Simulation summary

With HSE06 on r²SCAN geometries, we obtain for a Zn atom (bonded to 4 O; 3.18 Å from the defect) at an O vacancy (charge +2; the missing O was bonded to 2 In and 1 Ga; nearest metals In at 2.5 Å, In at 2.6 Å, Ga at 2.6 Å, Ga at 3.2 Å and Zn at 3.2 Å) in a-InGaZnO₄ (cooling rate 3 K/ps) (remark: such values missed their lab check; a learned potential made the glass) a QCC C_Q for Zn-67 of -20.0 MHz.